DFT results

Ru2CoCuAl4, (110) slab, about 8 Å thick, with nickel in place of the outermost aluminum; PBEsol; electron work function 5.05 eV
SrLa4Ag5 (110) surface (space group P4/mmm, #123), thickness t = 5.3 Å; HSE06 (remark: doubtful: the cells may differ in a second way, such as a distortion that only some of them made, so their differences needn't come from the stated change); electron work function 2.72 eV
Y2RhZn6 (11-20) surface (space group P-3m1, #164), thickness t = 5.6 Å; PBEsol; electron work function 4.11 eV
Ni3AsS, (010) film, about 13 Å thick (on the ordered crystal's own axes), with Se for the outermost S; PBEsol; electron work function 4.64 eV
VCr2Mn (110) surface (space group F-43m, #216), thickness t = 8.0 Å; PBEsol (remark: doubtful); electron work function 4.96 eV
CaGa2Al (space group Pnma), (001) surface, 11.2 Å film; WC; electron work function 3.48 eV
Y2Ta2C3 (001) surface (space group C2/m, #12), thickness t = 10.9 Å; LDA; electron work function 4.05 eV
Ni5As (110) surface (space group C2/m, #12), thickness t = 12.2 Å; PBEsol; electron work function 5.04 eV